{"compound": "Σ19 (331)[1-10] symmetric tilt grain boundary in CsCl-type IrAl", "method": "PBEsol + Landauer transport", "remark": "the same calculation in r2SCAN missed its lab check on pure metals' clean boundaries; may not be converged", "resistance-area product [fΩ m²]": 7.53, "average reflection probability R [%]": 71.0, "area-normalised Landauer conductance, G/A [×10¹⁵ S/m²]": 0.09434}
{"compound": "Σ41 (443)[1-10] symmetric tilt grain boundary in fcc Al", "method": "LAK + Landauer transport", "remark": "the same calculation in r2SCAN missed its lab check", "resistance-area product [fΩ m²]": 0.344, "average reflection probability R [%]": 32.0, "area-normalised Landauer conductance, G/A [×10¹⁵ S/m²]": 0.9294}
{"compound": "the bcc W(110) / 7 H atoms per nm² / bcc W(110) junction", "system": "listed from the bottom up, close-packed rows parallel", "method": "PBEsol+SOC + Landauer transport", "remark": "the same calculation in r2SCAN missed its lab check on sharp joins of pure metals; an idealized interface", "resistance-area product [fΩ m²]": 0.550, "average reflection probability R [%]": 29.1, "area-normalised Landauer conductance, G/A [×10¹⁵ S/m²]": 0.5292}
{"compound": "Σ51 (551)[1-10] symmetric tilt grain boundary in bcc Mo", "method": "r²SCAN + Landauer transport", "remark": "this method missed its lab check; may not be converged", "resistance-area product [fΩ m²]": 0.712, "average reflection probability R [%]": 45.5, "area-normalised Landauer conductance, G/A [×10¹⁵ S/m²]": 0.6390}
{"compound": "Σ21 (111) twist grain boundary in fcc Ir", "method": "PBEsol+SOC + Landauer transport", "remark": "the same calculation in r2SCAN missed its lab check; may not be converged", "resistance-area product [fΩ m²]": 0.465, "average reflection probability R [%]": 45.8, "area-normalised Landauer conductance, G/A [×10¹⁵ S/m²]": 0.9840}
{"compound": "Σ3 (22-1)/(001)[1-10] asymmetric tilt grain boundary of CsCl-structured NiAl", "method": "LAK + Landauer transport", "remark": "the same calculation in r2SCAN missed its lab check on pure metals' clean boundaries", "resistance-area product [fΩ m²]": 0.781, "average reflection probability R for electrons incident from the (22-1) grain [%]": 46.5, "average reflection probability R for electrons incident from the (001) grain [%]": 42.1, "area-normalised Landauer conductance, G/A [×10¹⁵ S/m²]": 0.5669}
{"compound": "the Σ5 (001) twist grain boundary in fcc Cu", "method": "PBEsol + Landauer transport", "remark": "the same calculation in r2SCAN missed its lab check", "resistance-area product [fΩ m²]": 0.160, "average reflection probability R [%]": 15.1, "area-normalised Landauer conductance, G/A [×10¹⁵ S/m²]": 0.9430}
{"compound": "junction formed by CsCl-type RhAl(110) on bcc Mo(110)", "system": "listed from the bottom up, matched at 4:2 surface cells, strained by up to 2.9%, close-packed rows parallel", "method": "r²SCAN + Landauer transport", "remark": "this method missed its lab check on sharp joins of pure metals; an idealized interface", "resistance-area product [fΩ m²]": 3.97, "mean probability of electron backscattering into the lower Mo for incidence from that side [%]": 85.7, "mean R for electrons entering the interface from the upper RhAl [%]": 55.9, "area-normalised Landauer conductance, G/A [×10¹⁵ S/m²]": 0.1783}
{"compound": "asymmetric 26.5° grain boundary (7 -12 4)/(-13 -6 2) (Σ19) in fcc Rh", "method": "r²SCAN + Landauer transport", "remark": "this method missed its lab check", "resistance-area product [fΩ m²]": 0.414, "average reflection probability R for electrons incident from the (7 -12 4) grain [%]": 48.8, "average reflection probability R for electrons incident from the (-13 -6 2) grain [%]": 49.5, "area-normalised Landauer conductance, G/A [×10¹⁵ S/m²]": 1.188}
{"compound": "hcp Ru(0001) / melt-quenched Ti3SiN4 (thickness ≈ 10 Å) / hcp Ru(0001) trilayer", "system": "mean of 3 small samples, listed from the bottom up, close-packed rows parallel", "method": "r²SCAN + Landauer transport", "remark": "this method missed its lab check on sharp joins of pure metals; a learned potential made the glass", "resistance-area product [fΩ m²]": 6.55}
{"compound": "interface of fcc Cu(111) with overlying Os2Al3-type Ru2Al3(110)", "system": "listed from the bottom up, matched at 12:2 surface cells, strained by up to 2.6%, each crystal's close-packed rows turned from the last one's by 11°", "method": "PBEsol + Landauer transport", "remark": "the same calculation in r2SCAN missed its lab check on sharp joins of pure metals; an idealized interface", "resistance-area product [fΩ m²]": 1.63, "mean probability of electron backscattering into the lower Cu for incidence from that side [%]": 70.6, "mean R for electrons entering the interface from the upper Ru2Al3 [%]": 36.1, "area-normalised Landauer conductance, G/A [×10¹⁵ S/m²]": 0.3281}
{"compound": "the asymmetric 40.5° grain boundary (5 -14 3)/(-5 -13 6) (Σ23) in bcc Ta", "method": "r²SCAN + Landauer transport", "remark": "this method missed its lab check", "resistance-area product [fΩ m²]": 0.876, "average reflection probability R for electrons incident from the (5 -14 3) grain [%]": 60.5, "average reflection probability R for electrons incident from the (-5 -13 6) grain [%]": 60.2, "area-normalised Landauer conductance, G/A [×10¹⁵ S/m²]": 0.6893}
{"compound": "asymmetrical 77° grain boundary (9 -5 -4 -3)/(-3 8 -5 -7) of hcp Ru", "method": "LAK + Landauer transport", "remark": "the same calculation in r2SCAN missed its lab check", "resistance-area product [fΩ m²]": 0.713, "average reflection probability R for electrons incident from the (9 -5 -4 -3) grain [%]": 51.3, "average reflection probability R for electrons incident from the (-3 8 -5 -7) grain [%]": 55.0, "area-normalised Landauer conductance, G/A [×10¹⁵ S/m²]": 0.7463}
{"compound": "the hcp Re(0001) / fcc Cu(111) junction", "system": "listed from the bottom up, matched at 13:16 surface cells, strained by up to 0.8%, each crystal's close-packed rows turned from the last one's by 14°", "method": "PBEsol+SOC + Landauer transport", "remark": "the same calculation in r2SCAN missed its lab check; an idealized interface", "resistance-area product [fΩ m²]": 1.69, "mean probability of electron backscattering into the lower Re for incidence from that side [%]": 63.3, "average electron reflection coefficient, incident from the top Cu [%]": 65.8, "area-normalised Landauer conductance, G/A [×10¹⁵ S/m²]": 0.3810}
{"compound": "Σ11 (554)/(-1-18)[1-10] asymmetric tilt grain boundary in bcc Nb", "method": "LAK + Landauer transport", "remark": "the same calculation in r2SCAN missed its lab check", "resistance-area product [fΩ m²]": 0.714, "average reflection probability R for electrons incident from the (554) grain [%]": 56.6, "average reflection probability R for electrons incident from the (-1-18) grain [%]": 57.8, "area-normalised Landauer conductance, G/A [×10¹⁵ S/m²]": 0.8020}
{"compound": "Σ9 (111)/(-1-15)[1-10] asymmetric tilt grain boundary in rock-salt TaC", "method": "PBEsol + Landauer transport", "remark": "the same calculation in r2SCAN missed its lab check on pure metals' clean boundaries", "resistance-area product [fΩ m²]": 2.54, "average reflection probability R for electrons incident from the (111) grain [%]": 74.7, "average reflection probability R for electrons incident from the (-1-15) grain [%]": 71.6, "area-normalised Landauer conductance, G/A [×10¹⁵ S/m²]": 0.2883}
{"compound": "the Al-terminated θ-CuAl2(110) / 3.3 Cl atoms per nm² / Al2-terminated θ-CuAl2(110) junction", "system": "listed from the bottom up, close-packed rows parallel", "method": "LAK + Landauer transport", "remark": "the same calculation in r2SCAN missed its lab check on sharp joins of pure metals; an idealized interface; may not be converged; a lower structure may exist", "resistance-area product [fΩ m²]": 1.48, "average reflection probability R [%]": 56.6, "area-normalised Landauer conductance, G/A [×10¹⁵ S/m²]": 0.3818}
{"compound": "the Σ33 (714)[11-2] symmetric tilt grain boundary in CsCl-type RuAl", "method": "PBEsol + Landauer transport", "remark": "the same calculation in r2SCAN missed its lab check on pure metals' clean boundaries; its magnetic state is unsure", "resistance-area product [fΩ m²]": 1.03, "average reflection probability R [%]": 58.1, "area-normalised Landauer conductance, G/A [×10¹⁵ S/m²]": 0.5663}